Computed values

crystal, space group, system, theory, surface energy per unit area [J m⁻²]
HfTaN2, P-6m2, "(11-20) surface, 7.6 Å film", GGA-PBE, 2.34